formula  symmetry  method  remark  result
La2PmCuS5  Cmc21  HSE06  4f levels left out  theoretical E_g^dir 0.53 eV
Ac2UAs2N2  C2/m  HSE06  -  theoretical E_g^dir 1.66 eV; theoretical E_gap with SO coupling 1.30 eV; theoretical E_g^dir (with SOC) 1.50 eV